HfO2/SiO2/Si(001), O atom (bonded to 2 Si at 1.60 Å with an angle of 152°; 2.6 Å from the defect's centre; 2.9 Å into the amorphous SiO2 from the SiO2/HfO2 interface nearest the channel's upper face) at interstitial O (charge 0; 1.1 Å into the amorphous SiO2 from the Si/SiO2 interface at the channel's upper face) in a stack / PBEsol ΔSCF on HSE06 geometries (remark: atoms' shifts narrowly missed their lab check; one small model of the interface; atoms move off their sites) / O 1s chemical shift relative to the same atom in the absence of the defect: -0.02 eV / O 1s binding-energy shift excluding final-state screening, vs. the same atom with no defect: -0.04 eV / ΔE_B^final(O 1s), screening term only, vs. the same atom without the defect: 0.02 eV
monoclinic ZrO2 (space group P21/c), C on O's site next to Ta on Zr's site, charge -1, on the O site with 4 Zr at 2.15 to 2.27 Å, atom: O with 2 Zr at 2.03 to 2.05 Å and 1 Ta at 2.24 Å, 2.2 Å from the defect / HSE06 ΔSCF on r2SCAN geometries (remark: such values missed their lab check) / O 1s core-level shift relative to the same site in the perfect crystal: -0.27 eV / O 1s core-level shift with respect to the site-averaged pristine bulk value: -0.52 eV
a-In-Zn-O (cation ratio In:Zn = 1:1), O atom (neighbours Zn at 1.93 Å (which has 4 O), Zn at 1.97 Å (3 O), In at 2.21 Å (5 O), In at 2.49 Å (5 O); 2.77 Å from the defect) at an O vacancy with one H 2.2 Å away (charge -1; as H on metal; the missing O was bonded to 2 In and 1 Zn; the metals nearest to the vacant site are In at 1.6 Å, In at 1.8 Å, Zn at 2.3 Å, In at 3.2 Å and In at 3.3 Å) / LAK ΔSCF on r2SCAN geometries (remark: not checked against measurements; a learned potential made the glass; the structure isn't a minimum in HSE06; it may ionize in a larger cell; metals trap two of the electrons, and in HSE06 such forms are almost never as stable as charge +1; without the cell's charged background, about 0.2 eV higher per unit of positive charge) / O 1s core-level shift (CLS) from the mean O binding energy in the pristine film: 0.06 eV
amorphous In-Ga oxide (In:Ga = 1:1), O atom (of a hydroxyl; neighbours In at 2.18 Å (which has 5 O), In at 2.18 Å (6 O), In at 2.39 Å (6 O); H at 0.976 Å; 0.98 Å from the defect) at interstitial H (charge +1; as a hydroxyl; nearest metals In at 2.5 Å, In at 2.6 Å, In at 2.7 Å, Ga at 2.8 Å and Ga at 2.8 Å) / HSE06 ΔSCF on r2SCAN geometries (remark: a learned potential made the glass; includes a lasting rearrangement of the glass; without the cell's charged background, about 0.2 eV higher per unit of positive charge) / O 1s core-level shift (CLS) from the mean O binding energy in the pristine film: 1.70 eV
rutile SnO2(110) hydroxylated to 4.7 terminal OH and 4.7 bridging OH per nm², O atom (in C2F3O2; bonded to C; accepting an H bond from O) of the adsorbed product of the step OH* + CF3COOH → O2CCF3* + H2O, coverage 0.78 per nm² / r2SCAN ΔSCF on r2SCAN+rVV10 geometries (remark: not checked against measurements; the product may have lower forms) / O 1s core-level shift (CLS) from the line of O bound to C in gas-phase CF3COOH: -2.06 eV / initial-state contribution to the O 1s core-level shift relative to O bonded to C in gas-phase CF3COOH: -0.36 eV / final-state relaxation contribution to the O 1s chemical shift from oxygen bonded to carbon in the free CF3COOH molecule: -1.70 eV
hydroxylated monoclinic HfO2(001) surface (7.6 bridging OH/nm²), O atom (bonded to H and C, and to Hf of the surface; donating an H bond to O) of intact adsorbed MeOH, coverage 0.95 per nm² / PBEsol ΔSCF on r2SCAN+rVV10 geometries (remark: not checked against measurements) / O 1s CLS (ref. O bonded to H and C in MeOH gas): -0.44 eV
SiO2 on the (110) surface of Si0.75Ge0.25 constrained in plane to the silicon lattice, O atom (bonded to 2 Si at 1.63 to 1.64 Å with an angle of 125°; 2.5 Å from the defect's centre; 1.1 Å into the amorphous SiO2 from the interface) at interstitial H (charge +1; 1.4 Å into the Si0.75Ge0.25 from the interface) in a stack / HSE06 ΔSCF (remark: atoms' shifts narrowly missed their lab check; one small model of the interface) / O 1s chemical shift relative to the same atom in the absence of the defect: 0.73 eV
a-Ga-Zn-O (cation ratio Ga:Zn = 1:1), O atom (of a hydroxyl; neighbours Zn at 1.94 Å (which has 4 O), Zn at 2.08 Å (4 O), Zn at 2.20 Å (4 O); H at 0.968 Å; 0.97 Å from the defect) at interstitial H (charge +1; as a hydroxyl; nearest metals Zn at 2.3 Å, Zn at 2.4 Å, Zn at 2.4 Å, Zn at 2.6 Å and Ga at 3.6 Å) / r2SCAN ΔSCF (remark: a learned potential made the glass; without the cell's charged background, about 0.2 eV higher per unit of positive charge) / O 1s core-level shift (CLS) from the mean O binding energy in the pristine film: 1.70 eV
amorphous Ga-Zn oxide (Ga:Zn = 2:1), O atom (of a hydroxyl; neighbours Ga at 1.88 Å (which has 5 O), Zn at 2.01 Å (3 O); H at 0.969 Å; 0.97 Å from the defect) at interstitial H (charge -1; as a hydroxyl; nearest metals Ga at 2.4 Å, Zn at 2.5 Å, Zn at 3.1 Å, Ga at 3.1 Å and Zn at 3.2 Å) / r2SCAN ΔSCF (remark: a learned potential made the glass; it may ionize in a larger cell; metals trap two of the electrons; without the cell's charged background, about 0.2 eV higher per unit of positive charge) / O 1s core-level shift (CLS) from the mean O binding energy in the pristine film: 0.60 eV
HfZrO4 (HZO) (space group Pc, #7), pair made of a La substitutional on Hf and an Al substitutional on Hf, polar orthorhombic phase, Hf and Zr in alternate (001) planes, charge -2, atom: O with 1 Al at 1.85 Å, 1 Zr at 2.04 Å and 1 La at 2.31 Å, 1.8 Å from the defect / PBEsol ΔSCF on r2SCAN geometries (remark: such values missed their lab check) / O 1s core-level shift relative to the same site in the perfect crystal: -0.50 eV / O 1s core-level shift with respect to the site-averaged pristine bulk value: -0.73 eV
amorphous SiO2 with 4.1 OH per nm², O atom (in C12H28HfO4; bonded to C and Hf, and to Si of the surface) of reacted Hf(OiPr)4 (split into C9H21HfO3 (on O) and C3H7O (on Si)), coverage 0.34 per nm² / r2SCAN ΔSCF on r2SCAN+rVV10 geometries (remark: not checked against measurements; one small patch, and a learned potential made the glass; the surface is metastable, as it has a lower form; other products may be lower) / core-level O 1s binding-energy shift (relative to O bonded to C and Hf in gaseous Hf(OiPr)4): 1.66 eV / initial-state part of the O 1s shift (relative to O bonded to C and Hf in gaseous Hf(OiPr)4): 1.92 eV / final-state (screening) part of the O 1s shift (relative to O bonded to C and Hf in gaseous Hf(OiPr)4): -0.26 eV
Al2O3 on In0.5Ga0.5As(001) with cation termination, O atom (bonded to 2 Al at 1.71 to 2.11 Å and 1 Ga at 1.88 Å; 1.4 Å from the defect's centre; 0.8 Å into the amorphous Al2O3 from the interface) at an O vacancy (charge 0; at the interface) in a stack / HSE06 ΔSCF (remark: atoms' shifts narrowly missed their lab check; one small model of the interface; the alloy is an ordered stand-in; includes a wider rearrangement of the stack; its carriers may lie in a trap of the stack's own; atoms move off their sites) / O 1s chemical shift from the average binding energy in the bulk-like region of the amorphous Al2O3 in the absence of the defect: -1.04 eV
a-Ga-Zn-O (cation ratio Ga:Zn = 5:1), O atom (of those within 4 Å) whose 1s level changes most at an O vacancy holding one H (charge +1) / LAK ΔSCF on r2SCAN geometries (remark: not checked against measurements; a learned potential made the glass; without the cell's charged background, about 0.2 eV higher per unit of positive charge; some sites include a lasting rearrangement of the glass) / average O 1s binding energy shift of 24 sites with respect to the O average in the defect-free film: 0.07 eV / O 1s BE shift vs. the defect-free film's O mean (lowest of 24 sites): -1.25 eV / O 1s core-level shift (CLS) from the mean O 1s BE of the defect-free film, maximum across 24 sites: 1.10 eV / ΔE_B(O 1s) averaged over the 9 sites with a first coordination shell of 2 Ga and 1 Zn, measured from the mean O value in the film without defects: -0.07 eV / O 1s core-level shift (CLS) averaged over the 12 sites with 3 Ga as bonded neighbours and referenced to the mean O binding energy in the defect-free film: 0.31 eV
a-In-Ga-O (cation ratio In:Ga = 1:2), O atom (neighbours Ga at 1.87 Å (which has 4 O), Ga at 1.89 Å (4 O), Ga at 1.93 Å (4 O); 1.67 Å from the defect) at an O vacancy (charge +2; the missing O was bonded to 1 In and 2 Ga; nearest metals Ga at 2.0 Å, Ga at 2.1 Å, In at 2.2 Å, Ga at 3.3 Å and Ga at 3.5 Å) / r2SCAN ΔSCF (remark: not checked against measurements; a learned potential made the glass; without the cell's charged background, about 0.2 eV higher per unit of positive charge) / O 1s core-level shift (CLS) from the mean O binding energy in the pristine film: 1.11 eV
a-Al2O3/a-InGaZnO4 stack, O atom (bonded to 2 Al at 1.77 to 1.79 Å and 1 In at 2.01 Å; bonded to the added In; 0.7 Å into the amorphous Al2O3 from the interface) at In on Al's site (charge 0; 1.4 Å into the amorphous Al2O3 from the interface) in a stack / HSE06 ΔSCF (remark: atoms' shifts narrowly missed their lab check; one small model of the interface; includes a wider rearrangement of the stack; atoms move off their sites) / O 1s chemical shift from the average binding energy in the bulk-like region of the amorphous Al2O3 in the absence of the defect: 0.09 eV
a-Ga2O3, O atom (neighbours Ga at 1.84 Å (which has 4 O), Ga at 1.89 Å (5 O), Ga at 1.97 Å (5 O); H at 2.25 Å; 2.24 Å from the defect) at interstitial H (charge -1; as H on metal; nearest metals Ga at 1.5 Å, Ga at 2.4 Å, Ga at 3.1 Å, Ga at 3.2 Å and Ga at 3.3 Å) / HSE06 ΔSCF on r2SCAN geometries (remark: not checked against measurements; a learned potential made the glass; usually not the lowest form at this charge; without the cell's charged background, about 0.2 eV higher per unit of positive charge) / O 1s core-level shift (CLS) from the mean O binding energy in the pristine film: -0.61 eV
amorphous mixed oxide of indium, gallium and zinc in the atomic proportions 1:2:1, O atom (neighbours Ga at 1.87 Å (which has 4 O), Ga at 1.92 Å (3 O), Zn at 2.02 Å (4 O), In at 2.31 Å (6 O); 3.04 Å from the defect) at interstitial H (charge -1; as H on metal; nearest metals Ga at 1.5 Å, Zn at 2.3 Å, Ga at 3.1 Å, Ga at 3.2 Å and Ga at 3.2 Å) / HSE06 ΔSCF on r2SCAN geometries (remark: not checked against measurements; a learned potential made the glass; usually not the lowest form at this charge; without the cell's charged background, about 0.2 eV higher per unit of positive charge) / O 1s core-level shift (CLS) from the mean O binding energy in the pristine film: 0.77 eV
a-In-Zn-O (cation ratio In:Zn = 1:2), O atom (neighbours Zn at 1.89 Å (which has 5 O), Zn at 1.98 Å (2 O), Zn at 2.01 Å (5 O), In at 2.16 Å (6 O); 3.8 Å from the defect) at an O vacancy holding one H (charge -1; as H on metal; the missing O was bonded to 5 Zn; nearest metals Zn at 1.8 Å, Zn at 1.9 Å, Zn at 2.1 Å, Zn at 2.2 Å and Zn at 2.3 Å) / HSE06 ΔSCF on r2SCAN geometries (remark: not checked against measurements; a learned potential made the glass; it may ionize in a larger cell; metals trap two of the electrons, and in HSE06 such forms are almost never as stable as charge +1; without the cell's charged background, about 0.2 eV higher per unit of positive charge) / O 1s core-level shift (CLS) from the mean O binding energy in the pristine film: -0.47 eV
interface model of orthorhombic Hf0.5Zr0.5O2(100) on a-SiO2, O atom (bonded to 1 Si at 1.64 Å, 1 Zr at 2.18 Å and 1 Hf at 2.27 Å; 2.9 Å from the defect's centre; 0.1 Å into the orthorhombic Hf0.5Zr0.5O2 from the interface) at an O vacancy with added Cl (charge -1; 0.1 Å into the amorphous SiO2 from the interface) in a stack / PBEsol ΔSCF on HSE06 geometries (remark: atoms' shifts narrowly missed their lab check; one small model of the interface; the alloy is an ordered stand-in; includes a wider rearrangement of the stack; atoms move off their sites) / O 1s core-level shift from the average line within undefected orthorhombic-phase Hf0.5Zr0.5O2: 0.36 eV / initial-state component of the O 1s BE shift with respect to the mean line in undefected orthorhombic Hf0.5Zr0.5O2: -0.25 eV / O 1s ΔBE, final-state part (ref. mean line inside defect-free o-Hf0.5Zr0.5O2): 0.61 eV
HfO2 on (001) silicon, O atom (bonded to 1 Si at 1.64 Å and 2 Hf at 2.26 to 2.39 Å; 3.0 Å from the defect's centre; 1.4 Å into the amorphous HfO2 from the interface) at an O vacancy with added F (charge +1; 0.5 Å into the amorphous HfO2 from the interface) in a stack / r2SCAN ΔSCF on HSE06 geometries (remark: atoms' shifts narrowly missed their lab check; one small model of the interface) / O 1s chemical shift from the average binding energy in the bulk-like region of the amorphous HfO2 in the absence of the defect: 0.64 eV
m-HfO2(001) on a-SiO2, O atom (bonded to 1 Si at 1.69 Å and 2 Hf at 2.14 to 2.19 Å; 2.7 Å from the defect's centre; 0.1 Å into the monoclinic HfO2 from the interface) at an O vacancy with added N (charge -1; 0.3 Å into the monoclinic HfO2 from the interface) in a stack / HSE06 ΔSCF (remark: atoms' shifts narrowly missed their lab check; one small model of the interface) / O 1s chemical shift relative to the same atom in the absence of the defect: -0.67 eV
a-HfO2/a-InGaZnO4 stack, O atom (bonded to 2 Ga at 1.88 to 2.06 Å, 1 In at 2.22 Å and 1 Zn at 2.29 Å; 4.7 Å from the defect's centre; 1.6 Å into the amorphous InGaZnO4 from the interface) at a Ga vacancy with added 2 H (charge -1; 4.0 Å into the amorphous InGaZnO4 from the interface) in a stack / PBEsol ΔSCF on HSE06 geometries (remark: atoms' shifts narrowly missed their lab check; one small model of the interface; includes a wider rearrangement of the stack; the passivant doesn't stay bonded at the defect) / O 1s chemical shift from the average binding energy in the bulk-like region of the amorphous InGaZnO4 in the absence of the defect: -0.05 eV / initial-state component of the O 1s binding-energy shift, referenced to the average peak position inside the pristine a-InGaZnO4: 0.03 eV / O 1s final-state shift, referenced to the mean peak position in the interior of the pristine amorphous InGaZnO4: -0.08 eV
a-HfO2/a-InGa3Zn2O8 stack, O atom (bonded to 1 Zn at 1.99 Å and 2 Hf at 1.99 to 2.14 Å; at the interface) in a stack / HSE06 ΔSCF (remark: atoms' shifts narrowly missed their lab check; one small model of the interface) / core-level O 1s binding-energy shift (relative to the mean line inside the atom's own layer): -0.85 eV
amorphous HfO2 on monolayer MoS2, O atom (bonded to 3 Hf at 2.02 to 2.13 Å; 1.8 Å from the defect's centre; 3.3 Å into the amorphous HfO2 from the interface) at an O vacancy (charge +2; 4.2 Å into the amorphous HfO2 from the interface) in a stack / r2SCAN ΔSCF on HSE06+D3(BJ) geometries (remark: atoms' shifts narrowly missed their lab check; one small model of the interface) / O 1s chemical shift from the average binding energy in the bulk-like region of the amorphous HfO2 in the absence of the defect: 0.91 eV
clean Rh(111) surface, O atom (in CO; bonded to C) of the adsorbed product of the step Ni(CO)4 → Ni(CO)3* + CO*, coverage 1.01 per nm² / r2SCAN ΔSCF on r2SCAN+rVV10 geometries (remark: not checked against measurements; the product may have lower forms) / O 1s binding energy shift relative to O bonded to C in gas-phase Ni(CO)4 (work function of the adsorbate-free surface added): -4.84 eV / O 1s BE shift, initial-state part (adsorbate-free surface WF added, reference: O bonded to C in gas-phase Ni(CO)4): -1.36 eV / O 1s BE shift due to final-state effects, referenced to O bound to C in Ni(CO)4 vapor (WF of the adsorbate-free surface added to the BE): -3.48 eV
a-In-Ga-O (cation ratio In:Ga = 1:5), O atom (neighbours Ga at 1.84 Å (which has 4 O), Ga at 1.89 Å (4 O), Ga at 2.24 Å (5 O); 3.41 Å from the defect) at an O vacancy holding one H (charge +1; as H on metal; the missing O was bonded to 3 Ga; nearest metals Ga at 1.8 Å, Ga at 2.0 Å, Ga at 2.1 Å, Ga at 3.1 Å and Ga at 3.6 Å) / r2SCAN ΔSCF (remark: not checked against measurements; a learned potential made the glass; without the cell's charged background, about 0.2 eV higher per unit of positive charge) / O 1s core-level shift (CLS) from the mean O binding energy in the pristine film: 0.16 eV
a-In-Zn-O (cation ratio In:Zn = 2:1), O atom (neighbours Zn at 1.86 Å (which has 4 O), In at 2.09 Å (5 O), In at 2.09 Å (6 O)), defect-free, quenched sample 6 / LAK ΔSCF on r2SCAN geometries (remark: not checked against measurements; a learned potential made the glass) / O 1s core-level shift (CLS) from the mean O binding energy in the pristine film: -0.07 eV
amorphous mixed oxide of indium, gallium and zinc in the atomic proportions 1:4:1, O atom (neighbours Ga at 1.82 Å (which has 4 O), In at 2.17 Å (6 O), Ga at 2.24 Å (5 O); 3.92 Å from the defect) at an O vacancy (charge +2; the missing O was bonded to 2 Ga and 1 Zn; nearest metals Ga at 2.2 Å, Zn at 2.5 Å, Ga at 2.9 Å, Ga at 3.0 Å and Ga at 3.2 Å) / r2SCAN ΔSCF (remark: not checked against measurements; a learned potential made the glass; includes a lasting rearrangement of the glass; without the cell's charged background, about 0.2 eV higher per unit of positive charge) / O 1s core-level shift (CLS) from the mean O binding energy in the pristine film: -0.54 eV
a-SiO2/a-InGaZnO4 stack, O atom (bonded to 1 H at 1.00 Å, 1 Ga at 1.86 Å and 2 Zn at 2.13 to 2.28 Å; bonded to the added H; 6.8 Å into the amorphous InGaZnO4 from the interface) at W on Ga's site with added H (charge +4; 6.8 Å into the amorphous InGaZnO4 from the interface) in a stack / r2SCAN ΔSCF on HSE06 geometries (remark: atoms' shifts narrowly missed their lab check; one small model of the interface; includes a wider rearrangement of the stack; an unsure alignment) / O 1s chemical shift from the average binding energy in the bulk-like region of the amorphous InGaZnO4 in the absence of the defect: 2.64 eV
a-Ga-Zn-O (cation ratio Ga:Zn = 1:2), O atom (neighbours Ga at 1.87 Å (which has 4 O), Zn at 1.96 Å (4 O), Zn at 2.03 Å (4 O), Zn at 2.12 Å (4 O); 2.69 Å from the defect) at an O vacancy (charge +2; the missing O was bonded to 1 Ga and 2 Zn; nearest metals Zn at 2.3 Å, Zn at 2.6 Å, Ga at 2.9 Å, Zn at 3.1 Å and Zn at 3.1 Å) / r2SCAN ΔSCF (remark: not checked against measurements; a learned potential made the glass; without the cell's charged background, about 0.2 eV higher per unit of positive charge) / O 1s core-level shift (CLS) from the mean O binding energy in the pristine film: 0.67 eV
a-Al2O3/a-In3GaZn2O8 stack, O atom (bonded to 1 H at 0.97 Å and 3 Al at 1.91 to 1.99 Å; bonded to the added H; 4.6 Å into the amorphous Al2O3 from the interface) at interstitial H (charge +1; 3.6 Å into the amorphous Al2O3 from the interface) in a stack / HSE06 ΔSCF (remark: atoms' shifts narrowly missed their lab check; one small model of the interface; includes a wider rearrangement of the stack) / O 1s chemical shift from the average binding energy in the bulk-like region of the amorphous Al2O3 in the absence of the defect: 2.32 eV
alpha-alumina (space group R-3c, #167), pair made of a native O interstitial and a Hf substitutional on Al, charge +1, atom: O with 1 O at 1.43 Å, 1 Al at 1.73 Å and 1 Hf at 2.25 Å, part of the defect / HSE06 ΔSCF on r2SCAN geometries (remark: such values missed their lab check) / E_B(O 1s) − E_B(O 1s, perfect crystal): 2.19 eV